Relaxed structures from a DFT study of S substituting for Ni at the coincidence interface of Si-terminated NiSi2(111) with Si-terminated 3C-SiC(111)

They can include metastable forms and reference structures, such as a clean host or a free molecule. Learned potentials proposed many of the starting structures, and made any amorphous part.

A slab (C52Ni35SSi124, net moment 1.1 μB), relaxed in r2SCAN with the first 53 atoms held:
212
Lattice="11.424 0 0 -5.712 9.8935 0 0 0 33.66" pbc="T T F"
Si -5.708 9.89 13.763
Si 3.042 0.821 14.028
Si 6.178 1.5 14.024
Si 9.194 2.215 14.028
Si 0.776 2.957 14.002
Si 3.931 3.791 14.024
Si 7.038 4.592 14.024
Si 4.911 6.846 14.028
Si -3.531 7.741 14.002
Si 2.766 9.078 14.002
Si -1.379 5.365 14.056
Si 1.758 6.009 14.056
Si -0.368 8.403 14.056
C 9.785 0.465 14.499
C 1.231 1.185 14.499
C 6.131 8.232 14.499
C -1.005 3.548 14.603
C 2.133 4.172 14.607
C -3.157 5.958 14.607
C 0.004 6.592 14.64
C 3.144 7.24 14.603
C -2.128 8.987 14.603
C 1.035 9.646 14.607
C 4.431 2.074 14.676
C 7.415 2.792 14.676
C 5.301 5.017 14.676
Si 5.716 3.294 16.214
Si -5.708 9.89 16.165
Si -1.512 3.404 16.433
Si 1.989 3.573 16.428
Si -3.604 6.382 16.428
Si 3.522 6.873 16.433
Si -1.999 9.499 16.433
Si 1.626 9.821 16.428
Si 0.004 6.592 16.542
Ni 3.898 2.085 16.847
Ni 7.672 2.324 16.847
Ni 5.577 5.473 16.847
Ni 0.246 2.234 17.307
Ni -3.891 8.561 17.307
Ni 3.656 8.981 17.307
Ni -1.802 5.4 17.468
Ni 1.938 5.625 17.468
Ni -0.126 8.751 17.468
Si 2.005 0.93 17.752
Si 5.745 1.109 17.826
Si 9.618 1.262 17.752
Si 3.809 4.361 17.826
Si 7.593 4.412 17.826
Si 5.524 7.69 17.752
Si 0.129 4.414 18.026
Si -1.945 7.572 18.026
Si 1.827 7.79 18.026
S 8.616 4.694 4.753
Si 0.007 0.001 6.501
Si 3.082 0.762 6.506
Si 6.167 1.533 6.52
Si 9.231 2.288 6.51
Si 0.878 3.061 6.501
Si 3.983 3.796 6.486
Si 7.21 4.588 6.537
Si -1.484 5.271 6.52
Si 1.739 6.067 6.464
Si 4.85 6.848 6.472
Si -0.45 8.373 6.475
Si 2.636 9.122 6.485
Si -3.506 7.588 6.566
C 5.358 5.062 7.007
C -0.064 6.55 6.994
C 9.665 0.497 7.067
C 1.318 1.283 7.074
C 4.404 2.027 7.099
C 7.49 2.794 7.127
C -0.887 3.558 7.101
C 2.214 4.315 7.082
C 3.067 7.332 7.053
C 6.154 8.121 7.084
C -2.193 8.879 7.088
C 0.88 9.63 7.084
C -3.08 5.881 7.299
Si 9.662 0.495 8.972
Si 1.319 1.278 8.976
Si 4.398 2.029 9.005
Si 7.48 2.783 9.026
Si -0.882 3.553 8.998
Si 2.202 4.314 8.987
Si 5.31 5.069 8.975
Si -0.019 6.576 8.964
Si 3.075 7.335 8.958
Si 6.158 8.117 8.986
Si -2.182 8.881 8.992
Si 0.88 9.625 8.99
Si -3.069 5.858 9.121
C 4.843 0.252 9.611
C 7.909 0.995 9.606
C -0.454 1.78 9.563
C 2.634 2.544 9.602
C 5.721 3.297 9.616
C 8.795 4.056 9.649
C 0.437 4.819 9.602
C 3.536 5.571 9.58
C 6.59 6.351 9.641
C -1.733 7.121 9.646
C 1.315 7.835 9.577
C 4.388 8.6 9.556
C -3.935 9.395 9.563
Si -0.466 1.773 11.447
Si 4.403 8.593 11.443
Si -3.933 9.408 11.448
Si 4.84 0.258 11.515
Si 7.913 0.983 11.506
Si 2.619 2.546 11.503
Si 5.716 3.298 11.52
Si 8.79 4.047 11.536
Si 0.424 4.817 11.513
Si 3.53 5.572 11.501
Si 6.602 6.355 11.525
Si -1.732 7.128 11.537
Si 1.331 7.835 11.502
C 5.713 9.887 11.931
C 3.083 0.791 12.109
C 6.154 1.514 12.125
C 9.201 2.259 12.117
C 0.831 3.031 12.095
C 3.954 3.807 12.124
C 7.039 4.566 12.133
C -1.332 5.342 12.149
C 1.762 6.056 12.133
C 4.856 6.829 12.116
C -3.493 7.657 12.102
C -0.403 8.383 12.148
C 2.669 9.085 12.091
Si 3.835 2.168 19.267
Si 7.634 2.228 19.265
Si 5.682 5.487 19.266
Si 0.054 2.201 19.524
Si -3.82 8.746 19.525
Si 3.779 8.828 19.528
Si -1.873 5.469 19.664
Si 1.918 5.526 19.663
Si -0.03 8.782 19.664
Ni 1.986 1.079 20.201
Ni 5.742 1.161 20.189
Ni 9.5 1.177 20.2
Ni 3.851 4.334 20.191
Ni 7.55 4.387 20.187
Ni 5.664 7.632 20.197
Ni 0.036 4.369 20.394
Ni -1.937 7.679 20.394
Ni 1.904 7.726 20.4
Si -5.71 9.892 20.913
Si 3.844 0.012 21.038
Si 7.624 0.058 21.023
Si 1.952 3.26 21.036
Si 9.493 3.325 21.044
Si 3.806 6.555 21.027
Si 7.569 6.567 21.038
Si 5.716 3.297 21.057
Si -0.006 6.588 21.118
Si 1.949 1.101 22.55
Si 9.505 1.135 22.55
Si 5.712 7.655 22.548
Si 5.728 1.138 22.552
Si 3.845 4.363 22.553
Si 7.589 4.388 22.55
Si 0.017 4.384 22.673
Si -1.91 7.689 22.673
Si 1.904 7.697 22.678
Ni -5.705 9.892 23.231
Ni 7.614 0.031 23.349
Ni 3.816 6.558 23.345
Ni 3.844 0.022 23.36
Ni 1.947 3.283 23.365
Ni 5.719 3.295 23.411
Ni 9.499 3.327 23.375
Ni -0.011 6.582 23.433
Ni 7.61 6.567 23.374
Si 0 2.192 24.083
Si -3.807 8.796 24.08
Si 3.819 8.793 24.069
Si 3.825 2.196 24.18
Si 7.624 2.207 24.172
Si 1.913 5.481 24.154
Si 5.714 5.492 24.17
Si 0.016 8.802 24.152
Si -1.912 5.502 24.302
Si -5.71 9.888 25.636
Si 3.828 -0.001 25.742
Si 7.618 0.013 25.714
Si 1.919 3.299 25.745
Si 3.82 6.577 25.712
Si 5.73 3.301 25.775
Si -1.915 3.426 25.776
Si -3.702 6.515 25.773
Si -0.094 6.533 25.808
Ni -0.008 2.192 26.348
Ni -3.808 8.783 26.346
Ni 3.819 8.791 26.342
Ni 1.908 5.497 26.427
Ni 0.014 8.786 26.424
Ni 3.819 2.195 26.465
Ni 7.638 2.203 26.453
Ni 5.731 5.503 26.45
Si 1.894 1.086 27.107
Si 9.542 1.074 27.079
Si -0.033 4.397 27.124
Si -1.912 7.658 27.119
Si 1.934 7.703 27.095
Si 5.708 7.715 27.076
Si 5.725 1.095 27.168
Si 3.816 4.397 27.171
Si 7.656 4.414 27.174

A slab (C52Ni35SSi124, net moment 1 μB), relaxed in r2SCAN with the first 53 atoms held:
212
Lattice="11.424 0 0 -5.712 9.8935 0 0 0 33.66" pbc="T T F"
Si -5.708 9.89 13.763
Si 3.042 0.821 14.028
Si 6.178 1.5 14.024
Si 9.194 2.215 14.028
Si 0.776 2.957 14.002
Si 3.931 3.791 14.024
Si 7.038 4.592 14.024
Si 4.911 6.846 14.028
Si -3.531 7.741 14.002
Si 2.766 9.078 14.002
Si -1.379 5.365 14.056
Si 1.758 6.009 14.056
Si -0.368 8.403 14.056
C 9.785 0.465 14.499
C 1.231 1.185 14.499
C 6.131 8.232 14.499
C -1.005 3.548 14.603
C 2.133 4.172 14.607
C -3.157 5.958 14.607
C 0.004 6.592 14.64
C 3.144 7.24 14.603
C -2.128 8.987 14.603
C 1.035 9.646 14.607
C 4.431 2.074 14.676
C 7.415 2.792 14.676
C 5.301 5.017 14.676
Si 5.716 3.294 16.214
Si -5.708 9.89 16.165
Si -1.512 3.404 16.433
Si 1.989 3.573 16.428
Si -3.604 6.382 16.428
Si 3.522 6.873 16.433
Si -1.999 9.499 16.433
Si 1.626 9.821 16.428
Si 0.004 6.592 16.542
Ni 3.898 2.085 16.847
Ni 7.672 2.324 16.847
Ni 5.577 5.473 16.847
Ni 0.246 2.234 17.307
Ni -3.891 8.561 17.307
Ni 3.656 8.981 17.307
Ni -1.802 5.4 17.468
Ni 1.938 5.625 17.468
Ni -0.126 8.751 17.468
Si 2.005 0.93 17.752
Si 5.745 1.109 17.826
Si 9.618 1.262 17.752
Si 3.809 4.361 17.826
Si 7.593 4.412 17.826
Si 5.524 7.69 17.752
Si 0.129 4.414 18.026
Si -1.945 7.572 18.026
Si 1.827 7.79 18.026
Si 0.005 0.001 6.5
Si 3.084 0.756 6.508
Si 6.156 1.518 6.527
Si 9.226 2.284 6.51
Si 0.884 3.054 6.504
Si 3.957 3.802 6.524
Si 7.038 4.558 6.528
Si -1.316 5.332 6.507
Si 1.752 6.083 6.508
Si 4.836 6.839 6.506
Si -3.506 7.597 6.504
Si -0.429 8.365 6.508
Si 2.635 9.124 6.504
C 9.665 0.5 7.077
C 1.323 1.275 7.076
C 4.395 2.024 7.107
C 7.472 2.783 7.112
C -0.879 3.555 7.082
C 2.199 4.315 7.104
C 5.28 5.068 7.107
C -3.07 5.829 7.105
C 0.001 6.592 7.103
C 3.074 7.345 7.082
C 6.158 8.114 7.073
C -2.188 8.869 7.082
C 0.881 9.631 7.103
Si 9.664 0.496 8.979
Si 1.319 1.276 8.977
Si 4.394 2.026 9.012
Si 7.473 2.783 9.015
Si -0.883 3.556 8.985
Si 2.195 4.315 9.007
Si 5.28 5.071 9.011
Si -3.066 5.834 9.008
Si 0.003 6.591 9.006
Si 3.075 7.341 8.985
Si 6.163 8.114 8.976
Si -2.183 8.875 8.985
Si 0.882 9.627 9.007
C 4.839 0.248 9.614
C 7.911 0.999 9.611
C -0.452 1.783 9.562
C 2.631 2.542 9.61
C 5.715 3.293 9.624
C 8.791 4.058 9.616
C 0.433 4.819 9.616
C 3.518 5.576 9.615
C 6.605 6.344 9.609
C -1.746 7.106 9.617
C 1.324 7.849 9.616
C 4.396 8.602 9.562
C -3.934 9.392 9.561
Si -0.465 1.776 11.446
Si 4.409 8.594 11.446
Si -3.933 9.406 11.445
Si 4.837 0.254 11.516
Si 7.915 0.986 11.508
Si 2.618 2.545 11.508
Si 5.716 3.294 11.522
Si 8.787 4.053 11.517
Si 0.421 4.815 11.52
Si 3.523 5.575 11.517
Si 6.615 6.352 11.507
Si -1.744 7.12 11.52
Si 1.335 7.841 11.52
C -5.708 9.89 11.932
C 3.082 0.79 12.111
C 6.154 1.512 12.129
C 9.202 2.266 12.112
C 0.831 3.031 12.1
C 3.953 3.806 12.129
C 7.04 4.565 12.128
C -1.336 5.341 12.145
C 1.758 6.057 12.145
C 4.864 6.827 12.111
C -3.494 7.657 12.1
C -0.41 8.378 12.145
C 2.674 9.089 12.1
Si 3.835 2.165 19.266
Si 7.636 2.229 19.265
Si 5.686 5.485 19.265
Si 0.053 2.203 19.524
Si -3.816 8.738 19.525
Si 3.782 8.824 19.527
Si -1.87 5.466 19.669
Si 1.913 5.524 19.663
Si -0.032 8.775 19.664
Ni 1.983 1.073 20.192
Ni 5.745 1.156 20.185
Ni 9.502 1.173 20.186
Ni 3.85 4.336 20.184
Ni 7.553 4.386 20.2
Ni 5.665 7.629 20.186
Ni 0.038 4.366 20.411
Ni -1.935 7.674 20.41
Ni 1.908 7.726 20.39
Si 5.711 9.886 20.912
Si 3.845 0.016 21.035
Si 7.631 0.055 21.021
Si 1.96 3.252 21.031
Si 5.711 3.292 21.05
Si 9.494 3.313 21.046
Si 3.807 6.558 21.025
Si 7.562 6.569 21.043
Si 0.004 6.59 21.119
Si 1.94 1.094 22.538
Si 5.737 1.133 22.541
Si 9.508 1.121 22.537
Si 3.845 4.372 22.541
Si 5.704 7.661 22.537
Si 7.588 4.385 22.568
Si 0.018 4.383 22.693
Si -1.908 7.691 22.692
Si 1.919 7.705 22.668
Ni 5.706 9.882 23.223
Ni 7.63 0.024 23.34
Ni 3.819 6.574 23.337
Ni 3.844 0.032 23.359
Ni 1.957 3.275 23.363
Ni 5.71 3.291 23.405
Ni 9.5 3.299 23.381
Ni 0.015 6.597 23.433
Ni 7.592 6.578 23.386
Si 0.013 2.178 24.105
Si -3.812 8.811 24.105
Si 3.821 8.793 24.095
Si 7.614 2.195 24.185
Si -1.913 5.497 24.174
Si 1.928 5.48 24.168
Si 5.7 5.489 24.186
Si 0.022 8.815 24.166
Si 3.825 2.196 24.267
Si 7.629 0.008 25.719
Si 3.827 0.067 25.689
Si 1.977 3.267 25.692
Si 5.669 3.267 25.718
Si 3.819 6.592 25.72
Si 5.714 9.887 25.651
Si 9.509 3.301 25.759
Si 0.006 6.595 25.794
Si 7.612 6.577 25.761
Ni 0.043 2.188 26.385
Ni -3.789 8.831 26.387
Ni 3.824 8.796 26.363
Ni 7.581 2.192 26.479
Ni -1.904 5.494 26.452
Ni 1.941 5.46 26.453
Ni 5.688 5.459 26.479
Ni -0.004 8.838 26.451
Si 9.538 1.087 27.129
Si 2.072 1.189 27.079
Si 5.547 1.195 27.124
Si 3.812 4.191 27.123
Si 0.005 4.381 27.149
Si 1.93 7.702 27.144
Si 5.715 7.705 27.13
Si 7.621 4.396 27.195
Si -1.907 7.702 27.151
S 3.801 2.185 28.362

A slab (C52Ni35SSi124, net moment 1 μB), relaxed in r2SCAN with the first 53 atoms held:
212
Lattice="11.424 0 0 -5.712 9.8935 0 0 0 33.66" pbc="T T F"
Si -5.708 9.89 13.763
Si 3.042 0.821 14.028
Si 6.178 1.5 14.024
Si 9.194 2.215 14.028
Si 0.776 2.957 14.002
Si 3.931 3.791 14.024
Si 7.038 4.592 14.024
Si 4.911 6.846 14.028
Si -3.531 7.741 14.002
Si 2.766 9.078 14.002
Si -1.379 5.365 14.056
Si 1.758 6.009 14.056
Si -0.368 8.403 14.056
C 9.785 0.465 14.499
C 1.231 1.185 14.499
C 6.131 8.232 14.499
C -1.005 3.548 14.603
C 2.133 4.172 14.607
C -3.157 5.958 14.607
C 0.004 6.592 14.64
C 3.144 7.24 14.603
C -2.128 8.987 14.603
C 1.035 9.646 14.607
C 4.431 2.074 14.676
C 7.415 2.792 14.676
C 5.301 5.017 14.676
Si 5.716 3.294 16.214
Si -5.708 9.89 16.165
Si -1.512 3.404 16.433
Si 1.989 3.573 16.428
Si -3.604 6.382 16.428
Si 3.522 6.873 16.433
Si -1.999 9.499 16.433
Si 1.626 9.821 16.428
Si 0.004 6.592 16.542
Ni 3.898 2.085 16.847
Ni 7.672 2.324 16.847
Ni 5.577 5.473 16.847
Ni 0.246 2.234 17.307
Ni -3.891 8.561 17.307
Ni 3.656 8.981 17.307
Ni -1.802 5.4 17.468
Ni 1.938 5.625 17.468
Ni -0.126 8.751 17.468
Si 2.005 0.93 17.752
Si 5.745 1.109 17.826
Si 9.618 1.262 17.752
Si 3.809 4.361 17.826
Si 7.593 4.412 17.826
Si 5.524 7.69 17.752
Si 0.129 4.414 18.026
Si -1.945 7.572 18.026
Si 1.827 7.79 18.026
Si 0.005 0.001 6.5
Si 3.084 0.756 6.508
Si 6.156 1.518 6.526
Si 9.226 2.284 6.51
Si 0.883 3.054 6.504
Si 3.957 3.802 6.524
Si 7.038 4.558 6.528
Si -1.316 5.332 6.508
Si 1.752 6.083 6.508
Si 4.836 6.839 6.505
Si -3.506 7.597 6.504
Si -0.429 8.365 6.508
Si 2.635 9.124 6.504
C 9.665 0.5 7.077
C 1.322 1.275 7.076
C 4.395 2.024 7.107
C 7.472 2.783 7.112
C -0.879 3.555 7.082
C 2.199 4.315 7.104
C 5.28 5.068 7.107
C -3.071 5.828 7.105
C 0.001 6.592 7.103
C 3.073 7.345 7.082
C 6.158 8.114 7.073
C -2.188 8.869 7.081
C 0.881 9.631 7.103
Si 9.664 0.496 8.978
Si 1.319 1.276 8.977
Si 4.394 2.026 9.012
Si 7.473 2.783 9.015
Si -0.883 3.556 8.986
Si 2.194 4.315 9.007
Si 5.28 5.071 9.011
Si -3.066 5.833 9.008
Si 0.003 6.591 9.006
Si 3.075 7.341 8.985
Si 6.163 8.114 8.976
Si -2.183 8.875 8.985
Si 0.882 9.627 9.007
C 4.839 0.248 9.614
C 7.911 0.998 9.61
C -0.452 1.782 9.562
C 2.631 2.542 9.61
C 5.715 3.293 9.624
C 8.791 4.057 9.616
C 0.432 4.819 9.616
C 3.518 5.576 9.615
C 6.605 6.344 9.609
C -1.747 7.106 9.617
C 1.324 7.849 9.616
C 4.396 8.602 9.562
C -3.934 9.392 9.561
Si -0.465 1.776 11.446
Si 4.409 8.594 11.446
Si -3.933 9.407 11.445
Si 4.837 0.254 11.516
Si 7.914 0.986 11.508
Si 2.618 2.545 11.508
Si 5.716 3.294 11.522
Si 8.787 4.053 11.517
Si 0.421 4.815 11.52
Si 3.523 5.575 11.517
Si 6.615 6.352 11.507
Si -1.744 7.12 11.52
Si 1.334 7.841 11.52
C -5.708 9.89 11.932
C 3.082 0.79 12.111
C 6.154 1.511 12.128
C 9.202 2.265 12.112
C 0.831 3.031 12.1
C 3.953 3.806 12.129
C 7.04 4.565 12.128
C -1.336 5.341 12.145
C 1.758 6.057 12.145
C 4.864 6.827 12.111
C -3.494 7.657 12.1
C -0.41 8.378 12.145
C 2.674 9.089 12.1
Si 3.834 2.167 19.27
Si 7.635 2.226 19.264
Si 5.68 5.49 19.266
Si 0.048 2.198 19.525
Si -3.828 8.743 19.525
Si 3.779 8.829 19.532
Si -1.875 5.468 19.662
Si 1.917 5.53 19.664
Si -0.027 8.779 19.664
Ni 1.98 1.075 20.188
Ni 5.747 1.158 20.18
Ni 9.498 1.171 20.214
Ni 3.85 4.338 20.181
Ni 7.548 4.387 20.185
Ni 5.657 7.633 20.213
Ni 0.036 4.367 20.389
Ni -1.939 7.679 20.389
Ni 1.907 7.728 20.412
Si -5.709 9.892 20.934
Si 3.843 0.016 21.027
Si 7.622 0.056 21.046
Si 1.955 3.256 21.024
Si 5.71 3.293 21.046
Si 9.491 3.322 21.039
Si 3.803 6.552 21.048
Si 7.566 6.567 21.034
Si -0.008 6.587 21.112
Si 1.947 1.101 22.539
Si 5.725 1.136 22.54
Si 3.842 4.361 22.541
Si 7.578 4.383 22.542
Si 9.502 1.125 22.568
Si 5.699 7.659 22.567
Si 0.021 4.377 22.664
Si -1.915 7.699 22.665
Si 1.907 7.699 22.695
Ni 0.013 0.003 23.269
Ni 3.842 0.033 23.34
Ni 1.956 3.277 23.343
Ni 7.603 0.031 23.386
Ni 5.707 3.288 23.388
Ni 9.494 3.323 23.362
Ni 3.81 6.548 23.381
Ni -0.015 6.581 23.421
Ni 7.603 6.567 23.363
Si 0.008 2.205 24.105
Si -3.794 8.797 24.104
Si 3.816 8.791 24.106
Si 3.822 2.195 24.187
Si 7.609 2.213 24.188
Si 1.903 5.465 24.174
Si 5.711 5.475 24.186
Si -0.003 8.803 24.174
Si -1.919 5.499 24.27
Si 3.824 0.018 25.727
Si 1.932 3.288 25.727
Si -1.92 3.357 25.69
Si -3.763 6.548 25.69
Si -0.038 6.565 25.732
Si -5.709 9.891 25.688
Si 7.611 0.014 25.76
Si 5.7 3.285 25.753
Si 3.819 6.572 25.759
Ni -0.016 2.225 26.384
Ni -3.786 8.762 26.384
Ni 3.816 8.79 26.379
Ni 3.81 2.192 26.471
Ni 7.632 2.237 26.483
Ni 1.88 5.481 26.461
Ni 5.759 5.482 26.48
Ni -0.016 8.769 26.459
Si 1.894 1.089 27.132
Si 9.534 1.086 27.134
Si -0.166 4.479 27.095
Si 7.782 4.486 27.134
Si -1.91 7.505 27.093
Si 1.921 7.696 27.149
Si 5.714 7.705 27.131
Si 5.715 1.1 27.191
Si 3.817 4.387 27.193
S -1.923 5.48 28.354

A slab (C52Ni35SSi124, net moment 10.7 μB), relaxed in r2SCAN with the first 53 atoms held:
212
Lattice="11.424 0 0 -5.712 9.8935 0 0 0 33.66" pbc="T T F"
Si -5.708 9.89 13.763
Si 3.042 0.821 14.028
Si 6.178 1.5 14.024
Si 9.194 2.215 14.028
Si 0.776 2.957 14.002
Si 3.931 3.791 14.024
Si 7.038 4.592 14.024
Si 4.911 6.846 14.028
Si -3.531 7.741 14.002
Si 2.766 9.078 14.002
Si -1.379 5.365 14.056
Si 1.758 6.009 14.056
Si -0.368 8.403 14.056
C 9.785 0.465 14.499
C 1.231 1.185 14.499
C 6.131 8.232 14.499
C -1.005 3.548 14.603
C 2.133 4.172 14.607
C -3.157 5.958 14.607
C 0.004 6.592 14.64
C 3.144 7.24 14.603
C -2.128 8.987 14.603
C 1.035 9.646 14.607
C 4.431 2.074 14.676
C 7.415 2.792 14.676
C 5.301 5.017 14.676
Si 5.716 3.294 16.214
Si -5.708 9.89 16.165
Si -1.512 3.404 16.433
Si 1.989 3.573 16.428
Si -3.604 6.382 16.428
Si 3.522 6.873 16.433
Si -1.999 9.499 16.433
Si 1.626 9.821 16.428
Si 0.004 6.592 16.542
Ni 3.898 2.085 16.847
Ni 7.672 2.324 16.847
Ni 5.577 5.473 16.847
Ni 0.246 2.234 17.307
Ni -3.891 8.561 17.307
Ni 3.656 8.981 17.307
Ni -1.802 5.4 17.468
Ni 1.938 5.625 17.468
Ni -0.126 8.751 17.468
Si 2.005 0.93 17.752
Si 5.745 1.109 17.826
Si 9.618 1.262 17.752
Si 3.809 4.361 17.826
Si 7.593 4.412 17.826
Si 5.524 7.69 17.752
Si 0.129 4.414 18.026
Si -1.945 7.572 18.026
Si 1.827 7.79 18.026
S 8.61 4.719 4.741
Si 3.083 0.769 6.502
Si 6.162 1.528 6.514
Si 9.23 2.277 6.51
Si 0.877 3.056 6.493
Si 3.979 3.797 6.482
Si 7.21 4.592 6.527
Si -1.484 5.273 6.51
Si 1.745 6.065 6.457
Si 4.846 6.848 6.47
Si -0.447 8.375 6.47
Si 2.635 9.119 6.485
Si -5.707 9.892 6.496
Si -3.504 7.604 6.572
C 5.357 5.062 7.002
C -0.061 6.55 6.986
C 9.666 0.492 7.073
C 1.317 1.278 7.076
C 4.404 2.031 7.102
C 7.488 2.794 7.117
C -0.89 3.557 7.091
C 2.211 4.311 7.082
C 3.068 7.333 7.06
C 6.152 8.118 7.086
C -2.186 8.888 7.092
C 0.882 9.63 7.087
C -3.08 5.888 7.291
Si 9.662 0.495 8.977
Si 1.318 1.276 8.978
Si 4.399 2.031 9.007
Si 7.479 2.783 9.02
Si -0.883 3.554 8.993
Si 2.201 4.312 8.987
Si 5.309 5.069 8.973
Si -0.019 6.576 8.961
Si 3.075 7.336 8.962
Si 6.157 8.115 8.989
Si -2.179 8.884 8.996
Si 0.881 9.626 8.993
Si -3.069 5.861 9.115
C 4.844 0.254 9.612
C 7.909 0.997 9.605
C -0.454 1.781 9.562
C 2.634 2.543 9.602
C 5.721 3.298 9.614
C 8.794 4.057 9.642
C 0.436 4.819 9.598
C 3.535 5.57 9.579
C 6.59 6.35 9.639
C -1.732 7.122 9.644
C 1.314 7.835 9.578
C 4.388 8.6 9.559
C -3.935 9.393 9.563
Si -0.466 1.773 11.447
Si 4.404 8.593 11.445
Si -3.933 9.407 11.449
Si 4.84 0.258 11.516
Si 7.913 0.984 11.506
Si 2.619 2.546 11.504
Si 5.716 3.298 11.519
Si 8.79 4.047 11.532
Si 0.423 4.817 11.512
Si 3.53 5.572 11.501
Si 6.602 6.354 11.525
Si -1.732 7.128 11.536
Si 1.33 7.835 11.503
C 5.714 9.888 11.93
C 3.083 0.791 12.108
C 6.154 1.515 12.124
C 9.201 2.26 12.114
C 0.831 3.032 12.094
C 3.954 3.807 12.122
C 7.039 4.566 12.131
C -1.332 5.342 12.146
C 1.761 6.055 12.131
C 4.856 6.828 12.114
C -3.493 7.657 12.1
C -0.404 8.383 12.147
C 2.668 9.085 12.09
Si 3.835 2.168 19.267
Si 7.633 2.228 19.265
Si 5.682 5.487 19.267
Si 0.054 2.202 19.524
Si -3.82 8.747 19.525
Si 3.779 8.828 19.529
Si -1.873 5.469 19.664
Si 1.917 5.526 19.663
Si -0.03 8.782 19.664
Ni 1.986 1.079 20.201
Ni 5.742 1.161 20.189
Ni 9.499 1.177 20.2
Ni 3.851 4.335 20.19
Ni 7.551 4.387 20.187
Ni 5.664 7.632 20.197
Ni 0.036 4.369 20.394
Ni -1.937 7.679 20.394
Ni 1.903 7.726 20.4
Si -5.71 9.892 20.912
Si 3.844 0.012 21.038
Si 7.624 0.058 21.023
Si 1.953 3.26 21.037
Si 9.493 3.325 21.044
Si 3.806 6.555 21.027
Si 7.569 6.567 21.038
Si 5.717 3.297 21.057
Si -0.006 6.588 21.118
Si 1.949 1.101 22.55
Si 9.505 1.135 22.55
Si 5.712 7.655 22.548
Si 5.728 1.138 22.552
Si 3.846 4.363 22.553
Si 7.589 4.388 22.55
Si 0.017 4.384 22.673
Si -1.91 7.689 22.674
Si 1.904 7.697 22.679
Ni -5.705 9.892 23.231
Ni 7.614 0.031 23.349
Ni 3.816 6.558 23.345
Ni 3.844 0.022 23.36
Ni 1.947 3.283 23.365
Ni 5.719 3.295 23.411
Ni 9.499 3.327 23.375
Ni -0.011 6.582 23.434
Ni 7.61 6.567 23.374
Si 0 2.192 24.083
Si -3.807 8.796 24.08
Si 3.819 8.793 24.069
Si 3.825 2.196 24.18
Si 7.624 2.207 24.172
Si 1.913 5.481 24.154
Si 5.714 5.492 24.17
Si 0.016 8.802 24.152
Si -1.912 5.502 24.302
Si -5.71 9.888 25.636
Si 3.828 0 25.742
Si 7.618 0.013 25.714
Si 1.92 3.299 25.745
Si 3.82 6.578 25.712
Si 5.73 3.301 25.774
Si -1.915 3.426 25.776
Si -3.702 6.515 25.773
Si -0.094 6.533 25.808
Ni -0.007 2.192 26.347
Ni -3.808 8.783 26.345
Ni 3.819 8.791 26.342
Ni 1.908 5.497 26.426
Ni 5.731 5.503 26.45
Ni 0.014 8.786 26.424
Ni 3.819 2.196 26.465
Ni 7.638 2.203 26.452
Si 1.894 1.086 27.107
Si 9.542 1.074 27.079
Si -0.033 4.397 27.124
Si -1.912 7.658 27.118
Si 1.934 7.703 27.095
Si 5.708 7.715 27.076
Si 5.725 1.095 27.168
Si 3.816 4.397 27.171
Si 7.656 4.414 27.174
